Compound, Space group, System, Theory, Density of states within about 0.4 eV of the Fermi energy [states/eV per atom]
TiWNb2Si4, "Pmm2, No. 25", -, r²SCAN+SOC, 0.476
La2Au4GaSi3, P-4m2, -, r²SCAN+rVV10+SOC, 0.342
NbCo, P63/mmc, -, DFT (PBEsol), 1.204
Cu3In7, Im-3m, "neutral Cu-on-In antisite (4-fold site), 40-atom cell", SOGGA, 0.385